Computed values

| formula | space group | functional | V spin moment [μ_B] |
|---|---|---|---|
| Sr$_{2}$(VO)$_{3}$(SeO$_{3}$)$_{5}$ | #62 | HSE06+D3 | 0.70 |
| VAu2 | Cmcm | DFT-HSE06 | 2.42 |